Simulation summary

DyFe2PaO8 [I-4m2]; hybrid DFT (HSE06) (remark: 4f levels left out); calculated minimum direct energy gap 1.75 eV; calculated E_gap with SO coupling 1.45 eV
SrAgTaS4 [P21/m]; r²SCAN+rVV10; mean Ag Bader volume 20.0 Å3; mean Sr Bader volume 19.1 Å3; mean Ta Bader volume 13.7 Å3; mean S Bader volume 29.1 Å3